First-principles data

[rev-vdW-DF2//r2SCAN+rVV10] methylated a-SiO2 slab modeling SiOCH, bearing 2.8 Si-CH3 groups and 1.4 OH groups per nm², Mo(C6H6)2 adsorbed, in-plane cell area 1.45 nm² (remark: not checked against measurements; a structure isn't fully relaxed; one patch of a glass that a learned potential made; the slab may have a lower form): molecular ΔE_ads (negative for binding) = -0.67 eV